DFT results

MnCuTe$_2$ (P$\bar{3}$m1), +4.5% shear strain between [11-20] and [0001]; GGA-PBE; total magnetic moment per atom 1.00 μB/atom
Ir$_2$Pd (I4/mmm), +0.8% biaxial strain in the (001) plane; GGA-PBEsol; frequency of the lowest Γ-point optical mode (negative values denote imaginary frequencies) 128.7 cm^-1
ordered Zr$_{0.5}$Ti$_{0.5}$PCl, nanosheet; GGA-PBEsol; calculated lowest direct bandgap 1.522 eV
3R-TaS$_2$, at 0.5 GPa; r2SCAN+D3(BJ); frequency of the lowest Γ-point optical mode (negative values denote imaginary frequencies) 234.1 cm^-1